Q: What does v2-sregTM give for the (110) surface of Ta3Nb5 [P4/mmm] (11.6 Å film)?
A: The electronic DOS in a window of about ±0.2 eV centered on the Fermi energy is 1.404 states/eV per atom.

Task: estimate the DFT-r2SCAN result for Zr6AlGa2N3 [C2/m].
Answer: crystallographic density Dx 6.465 g/cc, average nearest-neighbour interatomic distance 2.434 Å, lattice parameter a 5.635 Å, lattice constant b 9.761 Å, length of lattice vector c 7.305 Å and angle β between the conventional lattice vectors a and c 104.9 deg

Task: estimate the vdW-DF-cx result for a (10-10) slab of Ta-Ir-Co compound TaIrCo [P6_3/mmc] (thickness t = 7.3 Å).
Answer: electronic DOS in a window of about ±0.2 eV centered on the Fermi energy 0.680 states/eV per atom

Task: estimate the SOGGA11 result for Pb at the Sb position (Pb_Sb) (next to 2 Se and 4 Te) in Ge2Sb2SeTe4 [Cm] (1/8 substitution) (remark: doubtful: it includes the strain energy of another functional's geometry).
Answer: substitution energy E_sub -0.55 eV

Q: What does DFT (LDA) give for a (10-11) slab of Y-Hf-Ir compound Y2Hf2Ir3 [R-3m] (thickness t = 11.7 Å)?
A: The electronic DOS in a window of about ±0.2 eV centered on the Fermi energy is 0.581 states/eV per atom.

Task: estimate the MVS result for KGeH3 [P2_1/m].
Answer: hole conductivity effective mass (directional harmonic mean) 1.200 m₀

Q: What does DFT (LDA) give for a (100)-oriented slab of barium platinum silicide (BaPt4Si4) (~13 Å thick, indexed on the ordered crystal's axes, outermost Pt replaced by Ir) (remark: doubtful)?
A: The work function Φ is 3.94 eV.

Q: What does DFT-PBEsol give for K2AgAuSeS [Cm]?
A: The B0 is 36 GPa.

Q: What does DFT-r2SCAN give for a neutral Ag interstitial (Ag_i) in barium silver bismuth arsenide (Ba2Ag4BiAs3) [P-4m2] (periodic cell with 30 atoms)?
A: The electronic DOS in a window of about ±0.4 eV centered on the Fermi energy is 0.213 states/eV per atom.

Q: What does DFT-r2SCAN give for a (10-10) film of Ca3RhIn3Ge2 (about 13 Å thick (on the ordered crystal's own axes))?
A: The electronic DOS in a window of about ±0.2 eV centered on the Fermi energy is 0.622 states/eV per atom.

Q: What does DFT-r2SCAN give for PtSn4-type IrSn4?
A: The lattice parameter a is 6.346 Å, the lattice constant b is 11.60 Å, the length of lattice vector c is 6.300 Å, the crystallographic density Dx is 9.554 g/cc, the average nearest-neighbour interatomic distance is 2.758 Å and the shortest interatomic distance d_min is 2.758 Å.

Q: What does SCAN+rVV10 give for a neutral Sr-site vacancy (V_Sr) in SrB2MnO6 [R-3] (periodic cell with 40 atoms)?
A: The cell spin magnetic moment is 9.999 Bohr magnetons and the maximum site-projected spin moment is 2.810 Bohr magnetons.

Q: What does DFT-PBEsol give for a (001) slab of nickel silicide (NiSi) [Pmmn] (thickness t = 9.4 Å)?
A: The surface energy per unit area is 2.13 J/m^2.

Task: estimate the BEEF-vdW result for a neutral Pt-on-Y antisite in Y2Pt9Ag [P4/mmm] (24-atom cell).
Answer: electronic DOS in a window of about ±0.4 eV centered on the Fermi energy 0.928 states/eV per atom

Q: What does r²SCAN+D3(BJ)-ATM give for a (100) slab of Au-Cu compound AuCu [I4_1/amd] (thickness t = 11.3 Å) (remark: doubtful)?
A: The electronic DOS in a window of about ±0.2 eV centered on the Fermi energy is 0.328 states/eV per atom.

Task: estimate the PET-OMAD-S (machine-learned potential) result for neutral antisite Nb on the Pd sublattice (Nb_Pd) in Zr-Nb-Pd compound Zr2NbPd [P4/mmm] (32-atom simulation cell, with respect to the elemental phases).
Answer: defect formation energy 2.01 eV